Computed values

Task: estimate the r2SCAN shifted to the HSE06 gap result for tetragonal spinel NbZnLiO₄.
Answer: direct-transition absorption onset at α = 1 × 10⁴ cm⁻¹ 4.75 eV, calculated onset energy in excess of the band gap E_g 0.17 eV, direct-transition absorption onset at α = 10 × 10⁴ cm⁻¹ 5.50 eV, coefficient of direct absorption for 589 nm light 0.00 per μm and maximum theoretical PV efficiency for a 0.5-micrometer-thick absorber (direct absorption only) 0.0 %

Task: estimate the r2SCAN shifted to the HSE06 gap result for FrReO4 (I41/a).
Answer: direct-transition absorption onset at α = 1 × 10⁴ cm⁻¹ 6.01 eV, calculated onset energy in excess of the band gap E_g 0.05 eV, direct-transition absorption onset at α = 10 × 10⁴ cm⁻¹ 6.07 eV, coefficient of direct absorption for 589 nm light 0.00 per μm and maximum theoretical PV efficiency for a 0.5-micrometer-thick absorber (direct absorption only) 0.0 %

Task: estimate the r2SCAN+rVV10 shifted to the HSE06 gap result for PbTlAsF₆ (P3).
Answer: direct-transition absorption onset at α = 1 × 10⁴ cm⁻¹ 4.79 eV, calculated onset energy in excess of the band gap E_g 0.00 eV, direct-transition absorption onset at α = 10 × 10⁴ cm⁻¹ 4.85 eV, coefficient of direct absorption for 589 nm light 0.00 per μm and maximum theoretical PV efficiency for a 0.5-micrometer-thick absorber (direct absorption only) 0.0 %

Q: What does r2SCAN shifted to the HSE06 gap give for w-BN?
A: The direct-transition absorption onset at α = 1 × 10⁴ cm⁻¹ is 10.08 eV, the calculated onset energy in excess of the band gap E_g is 3.55 eV, the direct-transition absorption onset at α = 10 × 10⁴ cm⁻¹ is 10.25 eV, the coefficient of direct absorption for 589 nm light is 0.00 per μm and the maximum theoretical PV efficiency for a 0.5-micrometer-thick absorber (direct absorption only) is 0.0 %.

Q: What does r2SCAN shifted to the HSE06 gap give for SrMoO3(HAsO4)·H2O (C2/c)?
A: The direct-transition absorption onset at α = 1 × 10⁴ cm⁻¹ is 5.07 eV, the calculated onset energy in excess of the band gap E_g is 0.30 eV, the direct-transition absorption onset at α = 10 × 10⁴ cm⁻¹ is 5.25 eV, the coefficient of direct absorption for 589 nm light is 0.00 per μm and the maximum theoretical PV efficiency for a 0.5-micrometer-thick absorber (direct absorption only) is 0.0 %.

Task: estimate the r2SCAN+U shifted to the HSE06 gap result for CaLa2CoO6 (P21/c).
Answer: direct-transition absorption onset at α = 1 × 10⁴ cm⁻¹ 3.21 eV, calculated onset energy in excess of the band gap E_g 0.11 eV, direct-transition absorption onset at α = 10 × 10⁴ cm⁻¹ 3.49 eV, coefficient of direct absorption for 589 nm light 0.00 per μm and maximum theoretical PV efficiency for a 0.5-micrometer-thick absorber (direct absorption only) 2.6 %

Q: What does r2SCAN shifted to the HSE06 gap give for Ti₈K₂O₁₇ (C2/m)?
A: The direct-transition absorption onset at α = 1 × 10⁴ cm⁻¹ is 4.58 eV, the calculated onset energy in excess of the band gap E_g is 0.07 eV, the direct-transition absorption onset at α = 10 × 10⁴ cm⁻¹ is 4.87 eV, the coefficient of direct absorption for 589 nm light is 0.00 per μm and the maximum theoretical PV efficiency for a 0.5-micrometer-thick absorber (direct absorption only) is 0.0 %.

Task: estimate the r2SCAN shifted to the HSE06 gap result for NdNbO4 (C2/c) (remark: 4f levels left out).
Answer: direct-transition absorption onset at α = 1 × 10⁴ cm⁻¹ 5.38 eV, calculated onset energy in excess of the band gap E_g 0.09 eV, direct-transition absorption onset at α = 10 × 10⁴ cm⁻¹ 5.77 eV, coefficient of direct absorption for 589 nm light 0.00 per μm and maximum theoretical PV efficiency for a 0.5-micrometer-thick absorber (direct absorption only) 0.0 %